{"compound": "intermetallic V2Sn", "space_group": "I4/mmm, tetragonal", "method": "r²SCAN", "calculated least direct gap [eV]": 0.71}